DFT results

Q: What does PBEsol give for PdPtPb₈ (C222, #21)?
A: The density is 12.08 g/cm³, the mean distance to the nearest neighbour is 2.873 Å, the lattice constant a is 6.677 Å, the lattice constant b is 12.12 Å, the lattice constant c is 6.657 Å and the mean distance from Pt to its 8 nearest neighbours is 2.886 Å.

Task: estimate the PBE result for SrTa₂NbC₆ (Cm, #8).
Answer: density 8.073 g/cm³, mean distance to the nearest neighbour 1.735 Å, lattice constant a 7.035 Å, lattice constant b 11.37 Å, lattice constant c 3.342 Å and β of the conventional cell 109.0 °

Task: estimate the PBEsol result for Cs2SnPbI6 (P4/mmm).
Answer: density 4.690 g/cm³, mean distance to the nearest neighbour 3.347 Å, mean distance from Sn to its 6 nearest neighbours 3.085 Å and mean distance from Pb to its 6 nearest neighbours 3.126 Å

Q: What does r²SCAN give for Na₂NiF₆ (Fm3̄m, #225)?
A: The density is 3.499 g/cm³, the mean distance to the nearest neighbour is 1.966 Å, the lattice constant a is 7.459 Å and the mean distance from Na to its 12 nearest neighbours is 2.639 Å.

Q: What does PBEsol give for Al3Cu (Pm-3m)?
A: The density is 4.065 g/cm³, the mean distance to the nearest neighbour is 2.753 Å, the lattice constant a is 3.893 Å, the mean distance from Al to its 12 nearest neighbours is 2.753 Å and the mean distance from Cu to its 12 nearest neighbours is 2.753 Å.

Q: What does r²SCAN give for HfTiW₂O₈ (P1, #1)?
A: The density is 9.498 g/cm³, the mean distance to the nearest neighbour is 2.020 Å, the lattice constant a is 4.961 Å, the lattice constant b is 4.982 Å, the lattice constant c is 5.225 Å and the mean distance from Hf to its 7 nearest neighbours is 2.116 Å.

Q: What does PBE give for ScGa₂AlO₆ (R3, #146)?
A: The density is 5.023 g/cm³, the mean distance to the nearest neighbour is 1.939 Å, the lattice constant a is 5.069 Å, the lattice constant c is 13.70 Å, the mean distance from Ga to its 6 nearest neighbours is 2.037 Å and the mean distance from Sc to its 6 nearest neighbours is 2.128 Å.

Task: estimate the PBEsol result for Ge₄SnSiN₈ (R3m, #160).
Answer: density 6.383 g/cm³, mean distance to the nearest neighbour 1.901 Å, lattice constant a 5.852 Å, lattice constant c 14.46 Å, mean distance from Si to its 4 nearest neighbours 1.826 Å and mean distance from Sn to its 4 nearest neighbours 2.101 Å

Task: estimate the PBEsol result for Mg₂Si₂AsP₃ (C2, #5).
Answer: density 2.655 g/cm³, mean distance to the nearest neighbour 2.332 Å, lattice constant a 11.68 Å, lattice constant b 5.763 Å, lattice constant c 5.806 Å and β of the conventional cell 119.2 °

Task: estimate the r²SCAN result for WHfO4 (Pmmm).
Answer: density 9.914 g/cm³, mean distance to the nearest neighbour 2.028 Å, lattice constant a 3.052 Å, lattice constant b 6.829 Å, lattice constant c 6.852 Å and mean distance from Hf to its 6 nearest neighbours 2.056 Å

Q: What does PBEsol give for FeNiSi (Cmcm) (remark: not the ground state)?
A: The density is 7.394 g/cm³, the mean distance to the nearest neighbour is 2.345 Å, the lattice constant a is 3.893 Å, the lattice constant b is 8.443 Å, the lattice constant c is 3.898 Å and the mean distance from Fe to its 14 nearest neighbours is 2.568 Å.

Task: estimate the PBE result for Cd4SeS2Te (Pm).
Answer: density 5.104 g/cm³, mean distance to the nearest neighbour 2.621 Å, lattice constant a 6.140 Å, lattice constant b 4.363 Å, lattice constant c 8.750 Å and β of the conventional cell 90.04 °